Calculated properties

monoclinic hafnia, F–Lu complex (F_i–Lu_Hf) by HSE06 (remark: Lu_Hf–F_i(+1) can rearrange into a lower defect; the host may rearrange around Lu_Hf–F_i(+1); a lower state of Lu_Hf–F_i(+1) may be missing; Lu_Hf–F_i can rearrange into a lower defect; F_i(+1) can rearrange into a lower defect; F_i can rearrange into a lower defect) → binding energy (positive if they attract) (Fermi level at the host's own trapped hole's level) 0.73 eV